DFT results

Au3CuGa2 (Pmmn) by AM05 (remark: doubtful: it includes the strain energy of another functional's geometry) -> formation enthalpy -0.12 eV atom⁻¹
ordered InTa<sub>0.5</sub>Nb<sub>0.5</sub>O<sub>4</sub> (#3) by hybrid DFT (HSE06) -> formation enthalpy -2.44 eV atom⁻¹
AlPS<sub>4</sub> (#12), sheet, 1-layer by DFT (LDA) (remark: doubtful: it includes the strain energy of another functional's geometry) -> formation enthalpy -0.65 eV atom⁻¹
Ni<sub>2</sub>PdCoFe<sub>2</sub> (#12) by MACE-MPA-0 (machine-learned potential) -> formation enthalpy 0.02 eV atom⁻¹
W<sub>3</sub>Nb<sub>3</sub>Ta<sub>4</sub> (#38) by DFT (r2SCAN) -> formation enthalpy -0.04 eV atom⁻¹
ordered Hg<sub>0.25</sub>Mg<sub>0.625</sub>Cd<sub>0.125</sub>Te (#6) by hybrid DFT (HSE06) (remark: doubtful: it includes the strain energy of another functional's geometry) -> formation enthalpy -0.79 eV atom⁻¹
RbNbI2Cl4 (P-1) by hybrid DFT (HSE06) (remark: doubtful: it includes the strain energy of another functional's geometry) -> formation enthalpy -1.32 eV atom⁻¹
Cu<sub>2</sub>Ag<sub>2</sub>EuSrGe<sub>4</sub> (#21) by DFT (PBEsol) -> formation enthalpy -0.40 eV atom⁻¹
Hg<sub>2</sub>Zn<sub>2</sub>BeTe<sub>5</sub> (#6) by DFT (PBEsol) -> formation enthalpy -0.24 eV atom⁻¹
LuNbO4 (P2/c) by DFT (r2SCAN) -> formation enthalpy -3.47 eV atom⁻¹
CsRbH2Cl4 (I422) by DFT (r2SCAN) -> formation enthalpy -1.45 eV atom⁻¹
Hf<sub>4</sub>C<sub>3</sub> (#166) by hybrid DFT (HSE06) (remark: doubtful: it includes the strain energy of another functional's geometry) -> formation enthalpy -0.94 eV atom⁻¹